{"compound": "Nb2S2Se4Ta", "space_group": "P3m1, no. 156", "method": "HSE06 hybrid DFT", "calculated energy band gap [eV]": 0.00}
{"compound": "Mg4O8SnZr", "space_group": "P2/m, no. 10", "method": "HSE06 hybrid DFT", "calculated energy band gap [eV]": 5.28}
{"compound": "AsCd2P3Sn2", "space_group": "C2, no. 5", "method": "GW (G0W0@HSE06)", "calculated energy band gap [eV]": 1.03}
{"compound": "Mg2TiSn", "space_group": "P4/mmm", "method": "WC", "calculated energy band gap [eV]": 0.00}
{"compound": "GaKS4Si", "space_group": "I-4, no. 82", "method": "HSE06 hybrid DFT", "calculated energy band gap [eV]": 4.32}
{"compound": "GeSSe5Sn2", "space_group": "P3m1, no. 156", "method": "r²SCAN50", "calculated energy band gap [eV]": 2.62}
{"compound": "As2CaMg2", "space_group": "P-3m1, no. 164", "system": "on the lattice of CaMg2P2", "method": "HSE06 hybrid DFT", "calculated energy band gap [eV]": 1.89}
{"compound": "Ru2CuAl", "space_group": "I4/mmm", "system": "on the lattice of Pt2CuAl", "method": "r2SCAN meta-GGA", "calculated energy band gap [eV]": 0.00}